Relaxed structures from a DFT study of N on Si's site at the Si core of the basal 90° Shockley partial in SiC (P63mc)

They can include metastable forms and reference structures, such as a clean host or a free molecule. Learned potentials proposed many of the starting structures, and made any amorphous part.

The defect in the dipole's cell (C448NSi447, charge +1), relaxed in r2SCAN:
896
Lattice="19.5527 -20.1928 -1.5565 17.7566 20.1928 1.5522 0 0 12.3107" pbc="T T T"
Si 8.975 -2.386 -0.185
C 8.89 -5.504 -0.062
C 17.569 -17.966 -0.014
Si 19.365 -17.342 -0.009
C 19.449 -15.45 -0.01
Si 15.934 -14.795 -0.009
Si 21.24 -14.824 -0.011
C 15.965 -12.907 -0.009
C 21.28 -12.921 -0.013
Si 14.201 -12.279 -0.01
Si 19.51 -12.288 -0.011
Si 24.851 -12.311 -0.021
C 14.202 -10.406 -0.012
C 19.52 -10.396 -0.011
C 24.865 -10.398 -0.016
Si 12.428 -9.791 -0.011
Si 17.742 -9.766 -0.01
Si 23.083 -9.756 -0.013
Si 28.432 -9.762 -0.018
C 12.412 -7.918 -0.017
C 17.722 -7.873 -0.01
C 23.077 -7.843 -0.012
C 28.44 -7.829 -0.013
Si 8.883 -7.352 -0.033
Si 14.171 -7.283 -0.011
Si 19.491 -7.241 -0.01
Si 24.859 -7.198 -0.012
Si 30.23 -7.201 -0.017
C 14.132 -5.406 -0.008
C 19.44 -5.35 -0.009
C 24.834 -5.281 -0.009
C 30.252 -5.273 -0.018
Si 10.645 -4.887 -0.018
Si 5.408 -4.811 -0.02
Si 15.876 -4.748 -0.006
Si 21.205 -4.706 -0.011
Si 32.076 -4.687 -0.013
Si 26.622 -4.617 0.017
C 10.655 -3.056 -0.008
C 5.489 -2.925 -0.018
C 15.778 -2.857 0.001
C 21.097 -2.81 -0.013
C 32.149 -2.778 -0.018
Si 13.992 -2.254 0.004
Si 3.788 -2.238 0.011
Si 19.274 -2.199 -0.006
Si 24.675 -2.114 0.006
Si 30.363 -2.103 -0.032
C 13.791 -0.366 0.028
C 19.076 -0.313 0
C 36 -0.303 -0.006
C 24.367 -0.238 -0.018
C 26.572 -2.67 0.052
C 4.051 -0.345 0.071
Si 5.931 0.243 0.123
Si 11.995 0.228 0.072
C 27.454 2.176 0.191
N 27.044 0.72 0.728
Si 9.408 0.204 1.202
C 8.072 -3.027 1.363
Si 25.239 0.597 1.379
C 8.969 2.095 1.413
C 20.225 -17.98 1.533
Si 22.036 -17.362 1.536
C 22.115 -15.466 1.529
C 16.799 -15.434 1.529
Si 23.917 -14.851 1.521
Si 18.58 -14.808 1.528
C 13.324 -12.882 1.533
C 18.619 -12.913 1.527
C 23.951 -12.939 1.52
Si 16.854 -12.281 1.528
Si 22.177 -12.295 1.525
C 11.548 -10.41 1.53
C 16.858 -10.398 1.528
C 22.19 -10.393 1.526
C 27.539 -10.407 1.52
Si 9.772 -9.806 1.528
Si 15.083 -9.777 1.528
Si 20.408 -9.761 1.528
Si 25.76 -9.755 1.523
C 9.765 -7.943 1.514
C 15.063 -7.894 1.527
C 20.393 -7.86 1.529
C 25.762 -7.829 1.526
Si 11.53 -7.325 1.528
Si 16.825 -7.257 1.529
Si 22.169 -7.224 1.528
Si 27.547 -7.186 1.529
C 6.256 -5.455 1.517
C 11.51 -5.464 1.53
C 16.775 -5.371 1.532
C 22.124 -5.327 1.528
C 27.552 -5.259 1.536
Si 8.03 -4.876 1.458
Si 13.243 -4.787 1.53
Si 18.529 -4.726 1.531
Si 23.897 -4.672 1.528
Si 29.363 -4.629 1.529
C 2.885 -2.87 1.541
C 13.171 -2.896 1.542
C 18.42 -2.833 1.533
C 23.795 -2.773 1.526
C 29.413 -2.698 1.529
Si 6.372 -2.358 1.527
Si 11.398 -2.311 1.527
Si 16.615 -2.217 1.541
Si 21.954 -2.176 1.528
Si 33.109 -2.173 1.524
C 21.734 -0.291 1.525
C 33.344 -0.281 1.499
Si 19.918 0.33 1.538
Si 35.153 0.337 1.525
Si 29.853 0.428 1.496
C 19.737 2.221 1.543
Si 5.18 2.796 1.544
Si 10.754 2.757 1.515
Si 16.159 2.822 1.546
Si 21.476 2.87 1.543
Si 31.853 2.897 1.55
C 5.246 4.697 1.535
C 10.689 4.66 1.53
C 16.071 4.712 1.543
C 21.4 4.752 1.548
C 31.913 4.777 1.549
Si 7.055 5.307 1.508
Si 12.47 5.315 1.539
Si 17.839 5.356 1.544
C 7.076 7.23 1.525
C 12.444 7.227 1.54
C 17.799 7.251 1.545
C 28.425 7.319 1.548
Si 10.654 7.854 1.537
Si 16.013 7.87 1.543
Si 21.341 7.89 1.547
C 10.657 9.774 1.54
C 16.006 9.766 1.544
C 21.329 9.766 1.545
C 26.643 9.775 1.542
Si 14.228 10.403 1.543
Si 19.557 10.397 1.544
Si 24.867 10.385 1.543
C 14.249 12.311 1.545
C 19.571 12.288 1.545
C 24.866 12.251 1.537
Si 16.039 12.93 1.545
Si 21.347 12.9 1.543
C 16.092 14.826 1.548
C 21.388 14.782 1.543
Si 17.889 15.45 1.549
Si 27.608 -2.028 1.554
C 11.159 -0.421 1.593
C 1.339 -0.317 1.551
C 16.404 -0.331 1.558
C 27.965 -0.066 1.629
Si 3.149 0.303 1.568
Si 14.578 0.285 1.583
C 3.349 2.194 1.551
C 14.388 2.178 1.55
C 30.079 2.295 1.577
C 24.931 2.394 1.557
C 26.664 4.854 1.588
Si 23.147 5.408 1.557
Si 28.422 5.458 1.56
C 23.12 7.284 1.552
Si 26.65 7.916 1.553
C 17.999 17.347 1.555
Si 16.25 17.994 1.551
Si 26.664 3.013 1.652
C 6.744 -0.522 1.759
C 8.277 -0.527 2.472
Si 8.809 -2.357 2.906
Si 8.882 -7.339 3.048
C 8.879 -5.479 3.022
Si 24.704 -2.11 3.032
C 24.508 -0.212 2.962
C 30.757 -0.243 2.983
Si 22.597 0.373 3.032
Si 32.531 0.362 3.037
Si 7.942 2.719 2.971
C 7.953 4.642 3.025
C 17.567 -17.964 3.066
Si 19.362 -17.341 3.069
C 19.447 -15.448 3.068
Si 15.948 -14.78 3.07
Si 21.238 -14.822 3.066
C 15.974 -12.897 3.069
C 21.279 -12.92 3.064
Si 14.208 -12.274 3.072
Si 19.509 -12.287 3.067
Si 24.853 -12.312 3.057
C 14.205 -10.404 3.069
C 19.519 -10.395 3.067
C 24.866 -10.398 3.061
Si 12.431 -9.794 3.068
Si 17.741 -9.766 3.068
Si 23.084 -9.756 3.064
Si 28.432 -9.76 3.061
C 12.418 -7.927 3.062
C 17.721 -7.874 3.068
C 23.078 -7.843 3.066
C 28.44 -7.827 3.067
Si 14.174 -7.284 3.065
Si 19.49 -7.241 3.068
Si 24.859 -7.198 3.065
Si 30.231 -7.2 3.068
C 14.135 -5.407 3.065
C 19.439 -5.351 3.069
C 24.836 -5.282 3.063
C 30.253 -5.273 3.073
Si 5.409 -4.817 3.066
Si 10.619 -4.831 3.051
Si 15.876 -4.746 3.071
Si 21.203 -4.707 3.067
Si 32.081 -4.693 3.069
Si 26.624 -4.612 3.063
C 5.494 -2.939 3.074
C 10.576 -2.937 3.057
C 15.775 -2.853 3.078
C 21.092 -2.813 3.065
C 32.166 -2.795 3.072
C 26.58 -2.671 3.056
Si 3.783 -2.247 3.081
Si 13.983 -2.248 3.086
Si 19.272 -2.199 3.071
Si 30.394 -2.106 3.065
C 13.707 -0.366 3.14
C 3.969 -0.349 3.111
C 19.067 -0.314 3.069
C 35.992 -0.302 3.073
Si 5.764 0.24 3.147
Si 0.499 0.322 3.093
Si 17.26 0.312 3.084
C 6.066 2.131 3.067
C 11.666 2.12 3.086
C 17.079 2.204 3.082
C 22.366 2.251 3.081
C 32.699 2.253 3.078
Si 13.457 2.782 3.09
Si 18.831 2.844 3.079
Si 24.077 2.933 3.109
Si 34.479 2.87 3.077
Si 29.276 3.012 3.111
C 13.379 4.681 3.08
C 18.745 4.731 3.082
C 24.033 4.801 3.106
C 29.298 4.857 3.094
Si 9.759 5.278 3.064
Si 15.158 5.335 3.083
Si 20.501 5.376 3.086
Si 31.069 5.44 3.089
Si 25.778 5.455 3.121
C 9.757 7.208 3.074
C 15.122 7.239 3.082
C 20.464 7.264 3.086
C 25.769 7.316 3.098
Si 7.977 7.862 3.068
Si 13.333 7.861 3.081
Si 18.683 7.88 3.083
Si 23.992 7.909 3.091
Si 29.31 7.921 3.088
C 13.331 9.769 3.082
C 18.672 9.766 3.083
C 23.982 9.772 3.083
Si 11.552 10.42 3.079
Si 16.898 10.4 3.082
Si 22.21 10.393 3.083
C 11.566 12.348 3.082
C 16.917 12.299 3.083
C 22.216 12.272 3.082
Si 18.699 12.919 3.084
Si 23.99 12.87 3.075
Si 13.365 12.953 3.082
C 18.751 14.809 3.086
C 13.406 14.856 3.082
Si 20.538 15.428 3.085
Si 15.219 15.468 3.085
C 15.319 17.368 3.087
Si 18.908 17.98 3.094
Si 11.825 0.22 3.188
C 27.526 2.405 3.187
Si 27.855 0.599 3.476
Si 8.34 0.213 4.294
C 8.057 -3.006 4.497
Si 29.965 0.542 4.473
C 8.796 2.081 4.503
C 20.222 -17.978 4.608
Si 22.032 -17.359 4.611
C 22.114 -15.464 4.604
C 16.8 -15.434 4.608
Si 18.581 -14.809 4.608
Si 23.916 -14.85 4.596
C 13.321 -12.889 4.61
C 18.62 -12.913 4.607
C 23.951 -12.938 4.596
Si 16.855 -12.28 4.609
Si 22.176 -12.295 4.602
C 11.549 -10.41 4.608
C 16.858 -10.397 4.608
C 22.19 -10.394 4.603
C 27.538 -10.409 4.596
Si 9.772 -9.807 4.604
Si 15.084 -9.774 4.608
Si 20.408 -9.76 4.605
Si 25.759 -9.755 4.6
C 9.765 -7.945 4.588
C 15.063 -7.891 4.606
C 20.394 -7.858 4.606
C 25.76 -7.829 4.604
Si 11.528 -7.322 4.592
Si 16.825 -7.256 4.607
Si 22.171 -7.222 4.605
Si 27.542 -7.18 4.606
C 6.257 -5.461 4.599
C 11.509 -5.459 4.584
C 16.775 -5.37 4.609
C 22.13 -5.321 4.605
C 27.533 -5.241 4.614
Si 8.021 -4.867 4.558
Si 13.25 -4.798 4.604
Si 18.529 -4.726 4.609
Si 23.907 -4.664 4.599
Si 29.336 -4.606 4.604
C 2.887 -2.864 4.622
C 13.185 -2.918 4.614
C 18.419 -2.832 4.611
C 23.821 -2.754 4.586
C 29.333 -2.629 4.601
Si 11.418 -2.364 4.627
Si 6.376 -2.299 4.61
Si 16.617 -2.217 4.616
Si 21.962 -2.17 4.596
Si 33.119 -2.176 4.603
C 1.351 -0.316 4.642
C 16.418 -0.331 4.623
C 21.731 -0.288 4.567
C 33.339 -0.282 4.592
Si 14.603 0.287 4.64
Si 19.913 0.331 4.596
Si 35.147 0.338 4.61
Si 25.133 0.398 4.602
C 3.362 2.189 4.635
C 14.404 2.18 4.623
C 19.729 2.221 4.616
C 24.961 2.292 4.642
C 30.138 2.389 4.629
Si 10.685 2.684 4.599
Si 5.199 2.782 4.628
Si 16.167 2.825 4.621
Si 21.467 2.868 4.619
Si 31.891 2.938 4.621
C 10.655 4.619 4.61
C 5.253 4.687 4.615
C 16.075 4.714 4.62
C 21.396 4.752 4.624
C 31.937 4.808 4.624
Si 7.062 5.293 4.587
Si 12.453 5.295 4.616
Si 17.842 5.357 4.622
Si 23.139 5.42 4.633
Si 28.424 5.457 4.641
C 7.079 7.222 4.603
C 12.436 7.216 4.617
C 17.801 7.252 4.622
C 23.115 7.292 4.629
C 28.425 7.321 4.63
Si 10.652 7.854 4.613
Si 16.014 7.871 4.621
Si 21.339 7.893 4.625
Si 26.65 7.921 4.634
C 10.656 9.774 4.616
C 16.007 9.766 4.621
C 21.327 9.769 4.622
C 26.642 9.777 4.621
Si 14.229 10.405 4.619
Si 19.556 10.398 4.622
Si 24.867 10.388 4.621
C 14.249 12.313 4.62
C 19.57 12.288 4.623
C 24.866 12.256 4.614
Si 16.039 12.931 4.622
Si 21.345 12.9 4.621
C 16.092 14.826 4.623
C 21.387 14.78 4.622
Si 17.89 15.452 4.626
C 17.998 17.35 4.631
Si 16.248 17.995 4.628
Si 27.387 -2.065 4.658
C 6.593 -0.402 4.689
Si 3.175 0.298 4.668
Si 26.663 2.997 4.699
C 26.659 4.849 4.664
C 11.029 -0.534 4.837
C 26.895 -0.23 4.811
C 9.486 -0.554 5.513
Si 8.976 -2.386 5.971
C 17.568 -17.965 6.145
Si 19.364 -17.342 6.149
C 19.448 -15.449 6.147
Si 15.936 -14.794 6.147
Si 21.24 -14.824 6.145
C 15.967 -12.906 6.146
C 21.28 -12.921 6.142
Si 14.204 -12.274 6.148
Si 19.51 -12.288 6.145
Si 24.851 -12.311 6.134
C 14.203 -10.403 6.147
C 19.519 -10.396 6.144
C 24.864 -10.398 6.139
Si 12.428 -9.791 6.147
Si 17.742 -9.765 6.146
Si 23.083 -9.756 6.142
Si 28.432 -9.764 6.135
C 12.412 -7.918 6.14
C 17.721 -7.873 6.146
C 23.076 -7.844 6.144
C 28.441 -7.833 6.139
Si 8.883 -7.352 6.123
Si 14.172 -7.283 6.146
Si 19.491 -7.24 6.146
Si 24.856 -7.2 6.142
Si 30.233 -7.209 6.133
C 8.89 -5.504 6.094
C 14.132 -5.406 6.148
C 19.44 -5.349 6.146
C 24.829 -5.285 6.145
C 30.259 -5.291 6.127
Si 10.645 -4.887 6.138
Si 5.408 -4.812 6.136
Si 15.877 -4.748 6.149
Si 21.204 -4.705 6.143
Si 32.08 -4.693 6.139
C 10.655 -3.056 6.147
C 5.488 -2.925 6.138
C 21.096 -2.807 6.139
C 32.16 -2.787 6.134
Si 19.274 -2.197 6.147
Si 30.378 -2.116 6.119
C 19.076 -0.311 6.149
C 24.251 -0.258 6.103
C 35.991 -0.302 6.149
C 30.651 -0.222 6.064
Si 22.503 0.355 6.13
Si 32.498 0.373 6.116
C 11.693 2.121 6.142
Si 7.953 2.722 6.09
C 7.957 4.645 6.125
Si 9.759 5.282 6.144
Si 7.977 7.862 6.144
Si 26.618 -4.626 6.174
C 15.78 -2.856 6.156
C 26.566 -2.689 6.225
Si 13.993 -2.254 6.159
Si 3.788 -2.238 6.167
Si 24.649 -2.117 6.16
C 13.793 -0.366 6.183
C 4.05 -0.345 6.227
Si 11.996 0.228 6.227
Si 0.489 0.323 6.168
Si 17.254 0.312 6.165
C 6.097 2.14 6.184
C 17.075 2.204 6.163
C 22.349 2.248 6.155
C 32.695 2.256 6.157
C 27.513 2.366 6.238
Si 13.469 2.794 6.153
Si 18.83 2.841 6.16
Si 24.063 2.941 6.159
Si 34.479 2.87 6.159
Si 29.267 2.955 6.18
C 13.384 4.688 6.156
C 18.745 4.729 6.161
C 24.028 4.807 6.166
C 29.291 4.823 6.175
Si 15.162 5.338 6.157
Si 20.502 5.375 6.164
Si 31.062 5.429 6.164
Si 25.777 5.455 6.193
C 9.758 7.211 6.151
C 15.124 7.24 6.158
C 20.465 7.263 6.164
C 25.767 7.316 6.176
Si 13.334 7.859 6.155
Si 18.683 7.879 6.162
Si 23.992 7.908 6.169
Si 29.31 7.924 6.166
C 13.333 9.766 6.156
C 18.672 9.766 6.161
C 23.982 9.772 6.161
Si 11.554 10.415 6.155
Si 16.897 10.4 6.16
Si 22.21 10.393 6.161
C 11.571 12.336 6.156
C 16.917 12.299 6.161
C 22.216 12.271 6.159
Si 13.367 12.949 6.16
Si 18.698 12.92 6.162
Si 23.99 12.867 6.155
C 18.751 14.81 6.164
C 13.412 14.85 6.161
Si 20.537 15.431 6.164
Si 15.221 15.466 6.163
C 15.326 17.366 6.165
Si 18.909 17.98 6.174
Si 5.931 0.243 6.278
Si 27.18 0.549 6.509
Si 9.408 0.204 7.357
C 8.072 -3.028 7.518
Si 8.029 -4.876 7.614
Si 25.08 0.539 7.569
C 8.969 2.095 7.568
C 20.224 -17.98 7.69
Si 22.036 -17.362 7.692
C 22.115 -15.466 7.685
C 16.796 -15.434 7.686
Si 23.917 -14.852 7.677
Si 18.579 -14.808 7.685
C 13.322 -12.888 7.687
C 18.619 -12.913 7.684
C 23.951 -12.939 7.676
Si 16.853 -12.282 7.685
Si 22.176 -12.296 7.68
C 11.547 -10.415 7.687
C 16.858 -10.4 7.685
C 22.19 -10.395 7.681
C 27.539 -10.409 7.675
Si 9.772 -9.808 7.684
Si 15.083 -9.778 7.686
Si 20.407 -9.762 7.683
Si 25.759 -9.757 7.677
C 9.765 -7.944 7.67
C 15.064 -7.895 7.684
C 20.392 -7.861 7.684
C 25.761 -7.833 7.681
Si 11.53 -7.325 7.684
Si 16.825 -7.256 7.685
Si 22.167 -7.226 7.683
Si 27.548 -7.196 7.682
C 6.256 -5.456 7.672
C 11.51 -5.464 7.686
C 16.776 -5.371 7.687
C 22.12 -5.329 7.684
C 27.558 -5.276 7.689
Si 13.244 -4.787 7.686
Si 18.53 -4.725 7.686
Si 23.892 -4.678 7.683
Si 29.384 -4.667 7.68
C 2.884 -2.87 7.697
C 13.171 -2.896 7.697
C 18.422 -2.83 7.689
C 23.781 -2.781 7.683
C 29.455 -2.768 7.677
Si 6.372 -2.358 7.682
Si 11.399 -2.311 7.682
Si 16.617 -2.216 7.697
Si 21.945 -2.175 7.685
Si 33.11 -2.178 7.679
Si 27.664 -2.113 7.729
C 11.159 -0.421 7.748
C 1.336 -0.316 7.706
C 16.408 -0.33 7.715
C 21.709 -0.291 7.687
C 33.333 -0.281 7.662
Si 3.147 0.303 7.723
Si 14.58 0.285 7.739
Si 19.906 0.33 7.697
Si 35.149 0.338 7.684
Si 29.944 0.399 7.651
C 3.348 2.194 7.707
C 14.389 2.178 7.706
C 19.731 2.221 7.699
C 30.082 2.287 7.714
C 24.911 2.388 7.709
Si 5.179 2.796 7.7
Si 10.755 2.757 7.67
Si 16.16 2.821 7.702
Si 21.47 2.868 7.698
Si 31.857 2.897 7.699
C 5.246 4.697 7.69
C 10.689 4.66 7.686
C 16.071 4.712 7.699
C 21.399 4.751 7.705
C 31.917 4.779 7.702
C 26.662 4.852 7.738
Si 7.055 5.307 7.663
Si 12.471 5.315 7.694
Si 17.84 5.355 7.7
Si 23.147 5.407 7.713
Si 28.424 5.461 7.71
C 7.076 7.23 7.68
C 12.444 7.227 7.695
C 17.799 7.251 7.7
C 23.12 7.283 7.709
C 28.425 7.321 7.704
Si 10.655 7.853 7.691
Si 16.013 7.87 7.699
Si 21.341 7.889 7.704
Si 26.65 7.914 7.714
C 10.658 9.773 7.694
C 16.006 9.765 7.699
C 21.329 9.766 7.7
C 26.643 9.774 7.701
Si 14.228 10.402 7.697
Si 19.557 10.397 7.7
Si 24.867 10.384 7.699
C 14.249 12.31 7.699
C 19.571 12.288 7.7
C 24.866 12.25 7.693
Si 16.039 12.93 7.7
Si 21.346 12.9 7.699
C 16.092 14.825 7.702
C 21.388 14.782 7.699
Si 17.889 15.451 7.704
C 17.997 17.348 7.71
Si 16.248 17.994 7.705
C 28.193 -0.256 7.814
Si 26.655 3.007 7.757
C 6.744 -0.522 7.914
C 8.278 -0.526 8.627
Si 8.809 -2.357 9.061
Si 7.942 2.719 9.127
C 17.564 -17.965 9.223
Si 19.361 -17.341 9.226
C 19.446 -15.449 9.224
Si 15.939 -14.787 9.227
Si 21.237 -14.823 9.222
C 15.969 -12.903 9.225
C 21.279 -12.921 9.22
Si 14.202 -12.283 9.228
Si 19.508 -12.288 9.222
Si 24.853 -12.313 9.212
C 14.204 -10.41 9.226
C 19.519 -10.396 9.223
C 24.866 -10.4 9.217
Si 12.431 -9.796 9.224
Si 17.741 -9.767 9.224
Si 23.083 -9.758 9.22
Si 28.432 -9.763 9.217
C 12.419 -7.928 9.217
C 17.721 -7.874 9.224
C 23.075 -7.846 9.221
C 28.441 -7.833 9.224
Si 8.883 -7.34 9.203
Si 14.174 -7.284 9.221
Si 19.49 -7.241 9.224
Si 24.856 -7.204 9.22
Si 30.233 -7.211 9.226
C 8.879 -5.48 9.177
C 14.135 -5.407 9.221
C 19.439 -5.351 9.225
C 24.83 -5.292 9.219
C 30.261 -5.293 9.233
Si 5.408 -4.817 9.221
Si 10.619 -4.831 9.206
Si 15.876 -4.746 9.226
Si 21.203 -4.707 9.224
Si 32.085 -4.7 9.226
Si 26.62 -4.641 9.215
C 5.494 -2.94 9.229
C 10.576 -2.937 9.212
C 15.776 -2.853 9.233
C 21.091 -2.812 9.226
C 32.174 -2.801 9.23
C 26.574 -2.71 9.196
Si 3.783 -2.248 9.236
Si 13.984 -2.248 9.241
Si 19.272 -2.199 9.231
Si 24.689 -2.125 9.19
Si 30.403 -2.129 9.217
C 19.071 -0.314 9.236
C 30.766 -0.252 9.181
C 35.989 -0.302 9.231
C 24.424 -0.239 9.158
Si 0.498 0.321 9.249
Si 17.261 0.312 9.245
Si 22.565 0.364 9.208
Si 32.542 0.367 9.217
C 6.066 2.131 9.223
C 11.666 2.12 9.242
C 17.079 2.204 9.24
C 22.359 2.247 9.239
C 32.692 2.254 9.238
Si 13.457 2.782 9.245
Si 18.832 2.843 9.237
Si 34.476 2.871 9.236
Si 29.27 2.999 9.247
C 7.953 4.642 9.181
C 13.379 4.681 9.236
C 18.745 4.73 9.239
C 29.295 4.843 9.245
Si 9.759 5.278 9.22
Si 15.159 5.335 9.238
Si 20.502 5.375 9.242
Si 31.064 5.434 9.24
C 9.758 7.208 9.229
C 15.123 7.239 9.238
C 20.464 7.263 9.242
Si 7.977 7.861 9.223
Si 13.333 7.86 9.236
Si 18.683 7.879 9.239
Si 23.996 7.901 9.248
Si 29.308 7.915 9.245
C 13.332 9.768 9.237
C 18.672 9.766 9.238
C 23.985 9.767 9.239
Si 11.553 10.417 9.234
Si 16.898 10.4 9.238
Si 22.212 10.39 9.239
C 11.567 12.342 9.236
C 16.917 12.299 9.239
C 22.217 12.27 9.237
Si 13.365 12.949 9.237
Si 18.698 12.919 9.239
Si 23.99 12.869 9.231
C 18.75 14.809 9.242
C 13.408 14.851 9.237
Si 20.537 15.428 9.24
Si 15.219 15.467 9.241
C 15.32 17.367 9.243
Si 18.906 17.98 9.25
C 13.708 -0.366 9.296
C 3.969 -0.349 9.265
Si 5.764 0.24 9.302
Si 11.825 0.22 9.343
C 27.521 2.376 9.294
Si 24.07 2.932 9.256
C 24.032 4.798 9.264
Si 25.786 5.426 9.283
C 25.773 7.296 9.261
Si 27.834 0.571 9.461
Si 8.34 0.213 10.449
C 26.854 -0.319 10.641
C 9.766 -7.946 10.742
Si 11.529 -7.323 10.747
C 11.509 -5.459 10.739
Si 8.021 -4.867 10.713
C 8.057 -3.006 10.652
C 29.337 -2.641 10.75
Si 29.947 0.527 10.662
C 8.796 2.081 10.658
Si 7.062 5.293 10.743
C 20.223 -17.979 10.763
Si 22.033 -17.359 10.766
C 22.115 -15.464 10.759
C 16.796 -15.437 10.764
Si 18.579 -14.81 10.763
Si 23.917 -14.85 10.752
C 13.31 -12.907 10.766
C 18.618 -12.914 10.762
C 23.951 -12.938 10.751
Si 16.853 -12.282 10.764
Si 22.176 -12.296 10.757
C 11.548 -10.415 10.762
C 16.858 -10.399 10.763
C 22.19 -10.394 10.759
C 27.538 -10.41 10.753
Si 9.773 -9.809 10.758
Si 15.083 -9.776 10.762
Si 20.409 -9.761 10.761
Si 25.759 -9.756 10.756
C 15.063 -7.892 10.761
C 20.394 -7.859 10.762
C 25.76 -7.831 10.759
Si 16.824 -7.256 10.763
Si 22.171 -7.223 10.761
Si 27.543 -7.184 10.762
C 6.257 -5.462 10.754
C 16.774 -5.371 10.765
C 22.13 -5.322 10.761
C 27.534 -5.247 10.77
Si 13.25 -4.798 10.76
Si 18.529 -4.726 10.765
Si 23.907 -4.667 10.759
Si 29.339 -4.615 10.757
C 2.887 -2.865 10.777
C 13.185 -2.918 10.769
C 18.419 -2.833 10.768
C 23.825 -2.757 10.754
Si 11.417 -2.364 10.782
Si 6.376 -2.299 10.765
Si 16.617 -2.218 10.773
Si 21.965 -2.175 10.759
Si 33.119 -2.176 10.763
Si 27.408 -2.096 10.78
C 6.593 -0.402 10.843
C 1.353 -0.317 10.796
C 16.417 -0.331 10.781
C 21.746 -0.29 10.755
C 33.342 -0.282 10.763
Si 3.176 0.298 10.822
Si 14.603 0.287 10.797
Si 19.919 0.33 10.768
Si 35.15 0.337 10.773
Si 25.158 0.403 10.759
C 3.363 2.188 10.79
C 14.404 2.18 10.779
C 19.733 2.22 10.776
C 24.952 2.279 10.787
C 30.1 2.367 10.788
Si 10.685 2.684 10.754
Si 5.2 2.782 10.783
Si 16.167 2.824 10.778
Si 21.471 2.867 10.778
Si 31.871 2.928 10.779
C 10.655 4.619 10.765
C 5.253 4.687 10.77
C 16.075 4.714 10.776
C 21.397 4.75 10.782
C 26.672 4.778 10.836
C 31.922 4.796 10.78
Si 12.453 5.295 10.771
Si 17.842 5.357 10.777
Si 23.14 5.418 10.789
Si 28.419 5.428 10.798
C 7.079 7.222 10.758
C 12.436 7.216 10.773
C 17.8 7.252 10.778
C 23.115 7.289 10.785
C 28.423 7.299 10.786
Si 10.652 7.854 10.769
Si 16.014 7.871 10.776
Si 21.339 7.892 10.781
Si 26.652 7.912 10.79
C 10.657 9.773 10.772
C 16.006 9.766 10.776
C 21.327 9.767 10.778
C 26.644 9.77 10.776
Si 14.229 10.404 10.775
Si 19.556 10.398 10.777
Si 24.869 10.384 10.776
C 14.249 12.313 10.777
C 19.57 12.287 10.778
C 24.867 12.254 10.769
Si 16.039 12.931 10.778
Si 21.346 12.898 10.776
C 16.091 14.827 10.78
C 21.387 14.779 10.777
Si 17.889 15.452 10.781
C 17.997 17.35 10.788
Si 16.247 17.994 10.784
Si 26.67 2.895 10.871
C 11.029 -0.534 10.992
C 9.485 -0.554 11.668
C 30.62 -0.214 12.241
Si 7.953 2.722 12.246
Si 0.493 0.323 12.323
Si 17.253 0.311 12.322
Si 22.558 0.361 12.302
Si 32.486 0.372 12.284
C 6.097 2.14 12.339
C 11.692 2.121 12.297
C 17.077 2.203 12.319
C 22.365 2.249 12.314
C 32.682 2.255 12.313
Si 13.469 2.794 12.309
Si 18.832 2.841 12.316
Si 24.074 2.944 12.314
Si 34.473 2.868 12.315
C 7.957 4.645 12.28
C 13.384 4.688 12.311
C 18.745 4.729 12.317
C 24.031 4.804 12.321
C 29.259 4.772 12.337
Si 9.759 5.282 12.299
Si 15.161 5.338 12.313
Si 20.501 5.375 12.32
Si 25.784 5.437 12.348
Si 31.044 5.403 12.323
C 9.758 7.211 12.306
C 15.124 7.24 12.314
C 20.464 7.263 12.319
C 25.771 7.303 12.328
Si 7.977 7.862 12.3
Si 13.334 7.859 12.311
Si 18.683 7.879 12.317
Si 23.994 7.903 12.323
Si 29.306 7.917 12.319
C 13.332 9.767 12.312
C 18.672 9.766 12.316
C 23.984 9.768 12.316
Si 11.554 10.415 12.313
Si 16.897 10.4 12.316
Si 22.211 10.391 12.316
C 11.571 12.337 12.318
C 16.917 12.299 12.316
C 22.217 12.27 12.314
Si 13.367 12.949 12.318
Si 18.699 12.919 12.317
Si 23.991 12.866 12.31
C 18.751 14.81 12.319
C 13.412 14.851 12.321
Si 20.538 15.431 12.319
Si 15.221 15.466 12.32
C 15.325 17.366 12.324
Si 18.909 17.98 12.33
Si 29.229 2.884 12.366
